Task: estimate the r²SCAN result for chalcopyrite CuInS<sub>2</sub> in I-42d (-3% isotropic strain within the (001) plane).
Answer: out-of-plane strain normal to (001) 3.898 %

Q: What does r2SCAN0 give for Sr<sub>2</sub>Ag<sub>2</sub>PAs in P-6m2 (P = 4 GPa)?
A: The calculated lowest direct bandgap is 1.824 eV.

Q: What does GGA-PBEsol give for Ca<sub>4</sub>Mg<sub>4</sub>Sn<sub>3</sub>Ge in I4mm?
A: The arithmetic mean of the Voigt and Reuss shear moduli is 28.82 GPa, the isotropic Young's modulus in the Voigt–Reuss–Hill (VRH) scheme is 70.78 GPa, the highest zone-center phonon frequency of the computed cell is 276.2 cm⁻¹, the formation energy referenced to the P4/nmm phases of CaMgSn and CaMgGe is 8.966 meV/atom, the Hill-averaged Poisson ratio is 0.228 and the polycrystalline P-wave velocity is 4.726 km/s.

Q: What does PET-OMAD-S (machine-learned potential) give for TiMoCN in R-3m?
A: The arithmetic mean of the Voigt and Reuss shear moduli is 106.6 GPa, the isotropic Young's modulus in the Voigt–Reuss–Hill (VRH) scheme is 281.6 GPa, the single-crystal elastic constant C11 is 361.6 GPa, the single-crystal elastic constant C12 is 147.9 GPa, the single-crystal elastic constant C13 is 248.2 GPa and the single-crystal elastic constant C33 is 422.8 GPa.

Task: estimate the LDA result for CuIn in P63/mmc (-3% uniaxial strain along [1-100]).
Answer: lowest Γ-point phonon frequency excluding acoustic modes (imaginary reported as negative) 114.8 cm⁻¹

Task: estimate the r²SCAN result for Ti<sub>2</sub>WIn in P4/mmm (uniaxially strained by +2% along [110]).
Answer: calculated energy gap 0.00 eV

Q: What does HISS+SOC give for SrTaO3 in P4/mbm?
A: The V/N is 12.9 Å³/atom.

Q: What does GGA-PBEsol give for K2ZnSnSeTe3 in Cm?
A: The lowest Γ-point phonon frequency excluding acoustic modes (imaginary reported as negative) is 45.09 cm⁻¹.

Q: What does HSE12 give for V3Ta2MoC6 in P4mm?
A: The calculated energy gap is 0.00 eV.

Task: estimate the GGA-PBEsol result for antifluorite Li<sub>2</sub>O (-1.5% isotropic strain within the (110) plane).
Answer: ΔE vs. the undeformed cell 2.805 meV/atom and mean in-plane stress σ<sub>∥</sub> (positive = tensile) -3.137 GPa

Q: What does r2SCAN+D3(BJ)-ATM give for BeZn4S3Te2 in R3m (+2% biaxial strain in the (10-10) plane)?
A: The calculated energy gap is 0.72 eV.

Q: What does HSE06 give for Pb<sub>2</sub>TiNbO<sub>6</sub> in P4/mmm?
A: The V/N is 12.7 Å³/atom.